According to r²SCAN with HSE06 band edges, interstitial F in hawleyite (CdS) (chemical potentials referenced to the elemental phases) (remark: a lower state may be missing; not checked against measurements) has a formation energy with Fermi level in mid gap of -2.03 eV and a most stable charge with Fermi level in mid gap of -1 e.

According to r2SCAN, Na replacing Al in zinc-blende AlAs (F-43m) (remark: this charge state isn't settled) has a Bader charge of the Na atom (defect charge 0) of 0.81 e.

At the HSE06 level, wurtzite AlN alloyed with Zn and Si at 12.5% and 12.5% of the cation sites, respectively (zero pressure, one Al36Zn6Si6N48 SQS, single-domain state) (remark: the same calculation in r2SCAN+rVV10 missed its lab check) shows a piezoelectric constant d33 of 4.5 pm/V, a piezoelectric constant d31 of -2.0 pm/V, a piezoelectric constant d15 of -2.9 pm/V and a piezoelectric constant d33,f of a clamped film (along c) of 3.41 pm/V.

According to HSE06 ΔSCF on r²SCAN geometries, a defect pair of C replacing Si and O replacing N in β-Si3N4 (charge -1, on the N site with 3 Si at 1.73 to 1.74 Å, atom: O with 2 Si at 1.63 to 1.64 Å, part of the defect) (remark: such values missed their lab check) has a core-level O 1s binding-energy shift (relative to O on N's site at charge +1) of -2.56 eV.

At the r2SCAN level, interstitial H in C-type Sc2O3 (charge +1, C1 symmetry, local vibrational mode: the 3rd highest of 3, a bend or wag of H across its bond to O) shows a share of the mode's kinetic energy (on the defect's H) of 0.92, a share of the mode's kinetic energy (on an O 1.00 Å from the defect's H) of 0.03 and an angle of the motion from a ⟨110⟩ direction (for the defect's H) of 3 degrees.

At the r2SCAN level, an O atom (bonded to 3 In and 1 Zn; 3.64 Å from the defect) at an O vacancy holding one H (charge -1; as H on metal; the missing O was bonded to 2 Ga and 1 Zn; nearest metals Zn at 1.5 Å, Ga at 1.7 Å, Ga at 2.1 Å, In at 3.3 Å and In at 3.8 Å) in low-density amorphous InGaZnO4 (5.24 g/cm³) (remark: not checked against measurements; a learned potential made the glass; metals trap two of the electrons, and in HSE06 such forms are almost never as stable as charge +1; without the cell's charged background, about 0.2 eV higher per unit of positive charge; with the core hole its sign may differ) shows an initial-state O 1s binding-energy shift (relative to its element's mean in the defect-free film) of -0.17 eV and an initial-state O 1s binding-energy shift (relative to the same atom without the defect) of -0.04 eV.

According to r2SCAN, the Σ99 (771)[1-10] symmetric tilt grain boundary in fcc Ir (remark: this method missed its lab check) has a grain boundary energy of 1.354 J/m² and an excess volume per area of 0.25 Å.

At the scalar-relativistic Hartree-Fock level, a single gas-phase pair of neutral He and Rh atoms (lowest state found, E(AB) − E(A) − E(B)) (remark: not checked against measurements) shows an interaction energy (0.07 Å apart) of 10567.0 eV, an interaction energy (0.1 Å apart) of 6146.1 eV, an interaction energy (0.125 Å apart) of 4241.2 eV, an interaction energy (0.15 Å apart) of 3072.2 eV, an interaction energy (0.2 Å apart) of 1802.0 eV and an interaction energy (0.25 Å apart) of 1172.3 eV.

According to HSE06, amorphous indium zinc oxide (In:Zn = 1:3 in atomic ratio) with interstitial oxygen (averaged across sites, EF at the CBM, relative to half the O2 energy) (remark: a learned potential made the glass; not checked against measurements, and a related check on crystals missed) has a formation energy (charge 0) of 0.84 eV and a formation energy (charge -2) of -0.23 eV.

According to PBEsol Born charges, the cell's unreacted O-H bonds (5, held in place) around the step O-SiH2I* + H2O → O-SiH2(OH)* + HI (earlier: SiH2I2 binds at O-H and loses I as HI) on α-cristobalite SiO2(101) with 4.9 single silanols per nm² (1.6 nm² cell) (remark: not checked against measurements; rough, from few k-points) has a summed infrared intensity of their stretches (before the step, field normal to the surface) of 35 km/mol.

According to ωB97M-V/SMD//B3LYP-D4, the splitting of the silicon–nitrogen bond of Si(OH)2-NH in the Si(OH)2NH(SiH2NH)2 ring, a molecular model of silicon nitride, on reaction with HF2⁻ in water (with 3 extra explicit water molecules and 1 M etchant, via an associative route) (remark: this method missed its lab check) has a Gibbs energy of the reactant complex relative to the separated reactants (25 °C) of 14.3 kJ/mol, a Gibbs energy of the first transition state relative to the separated reactants (Si-F forms, 25 °C) of 57.5 kJ/mol, a Gibbs energy of the intermediate relative to the separated reactants (adduct, 25 °C) of 3.0 kJ/mol, a Gibbs energy of the second transition state relative to the separated reactants (Si-N breaks, 25 °C) of 4.4 kJ/mol and a Gibbs energy of the product complex relative to the separated reactants (25 °C) of -39.3 kJ/mol.

At the HSE06 ΔSCF on r²SCAN geometries level, a Ga atom (with a share of the trapped electrons; neighbours O at 1.86, 1.87 and 1.87 Å; nearest metal Ga at 2.58 Å; 1.6 Å from the defect) at an O vacancy (charge 0; the missing O was bonded to 2 Ga and 1 Zn; nearest metals Ga at 1.5 Å, Ga at 1.6 Å, Zn at 2.1 Å, Zn at 3.4 Å and Ga at 3.5 Å) in amorphous oxide with a metal composition of In:Ga:Zn = 1:2:1 (remark: not checked against measurements; a learned potential made the glass) shows a core-level Ga 2p binding-energy shift (relative to its element's mean in the defect-free film) of -0.45 eV.

At the rev-vdW-DF2 level, an ordered monolayer of the thiol C11H22S (R-SH → RS* + H*, R = undec-10-enyl, H* on a surface anion) on TiO2 (anatase, (101) surface, no adsorbates) (remark: not checked against measurements; a small difference, which magnifies errors; at one density or more, protons moved, so the layer isn't quite the equation's product) shows a reaction energy per added molecule (on going from 2.58 to 3.45 per nm², negative if favourable) of -1.4 eV and a reaction energy per added molecule (on going from 3.45 to 5.17 per nm², negative if favourable) of -1.4 eV.

At the HSE06 level, Na replacing Si in 3C-SiC shows a distance from the Na atom to its nearest neighbour, C (charge 0) of 2.20 Å, a displacement of the Na atom from the lattice site (charge 0) of 0.01 Å, a distance from the Na atom to its nearest neighbour, C (charge -1) of 2.18 Å, a displacement of the Na atom from the lattice site (charge -1) of 0.08 Å, a distance from the Na atom to its nearest neighbour, C (charge -2) of 2.18 Å and a displacement of the Na atom from the lattice site (charge -2) of 0.07 Å.

At the r2SCAN level, a suspended (112)-oriented film, 0.67 nm in thickness, of tetragonal TaAs (I4_1md) (6 atomic layers thick, inequivalent surfaces, Ta termination on top) (remark: magnetic here, unlike the bulk, perhaps spuriously; functionals differ widely on its moments) shows a largest atomic magnetic moment of 0.47 μB, a lowest atomic magnetic moment (negative if opposed to the largest) of -0.45 μB and a net sum of the atomic magnetic moments (per 12-atom cell) of 0.10 μB.

According to G0W0 from r²SCAN + r²SCAN+rVV10 relaxation energies, Sb replacing W in 2H-WSe2 (remark: not converged with the cell's size; not checked against measurements) has a transition level above valence band (0/-1) of 0.56 eV.

At the ωB97M(2)//PBE0-D3(BJ) level, the gas-phase reaction AlH2(dmap) → AlH2(CH3N(CH2)CH3) + CH3CHO (dmap: 1-dimethylamino-2-propoxide) (remark: not checked against measurements) shows a reaction enthalpy at 298 K of 251.9 kJ/mol.

According to r²SCAN ΔSCF on r²SCAN+rVV10 geometries, a C atom (bonded to H and 2 C; one of 5 alike) of intact adsorbed benzaldehyde on amorphous HfO2 surface at a coverage of 6.7 OH per nm² (adsorption density 0.84 nm⁻²) (remark: not checked against measurements; one small patch, and a learned potential made the glass) has an initial-state part of the C 1s shift (relative to C bonded to H and 2 C in gaseous benzaldehyde, 1.38 and 1.40 Å from its heavy neighbours) of 0.50 eV.

At the PBE0-D3(BJ) on r²SCAN+rVV10 geometries level, the reaction Si-H + H2S → Si-SH + H2 of one molecule with one Si-H bond in amorphous SiCN:H dielectric whose H atomic fraction is 39% (represented by Si36N22C28H54) (lowest obtained in a survey of bonds of the same type) (remark: barely checked against measurements; the glass is a bond-switching model; probably about 0.2 eV too low, to judge by coupled cluster on molecules) shows a transition-state energy (relative to the free gas and the empty glass) of 1.34 eV.

At the DD-r²SCAN + one-dimensional multiphonon theory with HSE06 coupling level, Ru replacing Zr in monoclinic ZrO2 (P2_1/c) (N↑ − N↓ equivalent to 1 μB at q = -3 and 0 μB at q = -4, higher-lying local minimum at q = -4) (remark: one charge is never the lowest (negative U); it has rearranged away from the named sites; the repulsion is overstated; such values missed their lab check badly, and real capture can be far faster) shows a direct multiphonon capture cross-section at 300 K (electron capture at charge -3) of 5e-21 cm².

At the HISS level, Hg replacing Al in wurtzite AlN (P6_3mc) (N↑ − N↓ equivalent to 1 μB at q = 0 and 0 μB at q = -1) (remark: such barriers missed their lab check, and real ones can be far lower) shows a Marcus capture barrier (hole capture at charge -1) of 0.30 eV.

According to RPBE on rescaled rev-vdW-DF2 geometries, subsurface interstitial O under the Rh(100) surface (the most weakly bound atom of an adsorbed layer of 10.4 O atoms/nm² (6 per cell), with the others left on the surface, most stable site 2.15 to 4.3 Å deep) (remark: the same calculation in rev-vdW-DF2 missed its lab check on pure metals; the layer reconstructs the surface, and other reconstructions may be lower) has an energy relative to O on the surface of 2.09 eV.

At the PBEsol on rescaled r²SCAN geometries (VASP) level, Tl substituting for In at the (111) coherent twin boundary in cubic InP (F-43m) (rotation twin, charge state 0, relative to the same site in the bulk) (remark: not checked against measurements) shows a site energy (1.3 Å from the fault's middle towards the anion face, in hexagonal stacking) of 0.000 eV and a site energy (2.1 Å from the fault's middle towards the cation face, in cubic stacking) of 0.009 eV.

At the r²SCAN+rVV10 level, the reaction Si-O + NH3 → Si-NH2 + H-O of one molecule with one Si-O bond in fluorinated silicate glass (SiOF) containing 7 at.% F (Si36F8O68 cell) (one 1.61 Å Si-O bond singled out for a low TS, attacked Si center bearing 1 F and 3 O, outgoing O attached to 2 Si with its other bond 135° from the one that breaks) (remark: the glass is a bond-switching model) shows a zero-point correction to the transition-state energy (relative to the free gas and the empty glass) of 0.05 eV and a zero-point correction to the reaction energy (from the free gas and the empty glass) of 0.07 eV.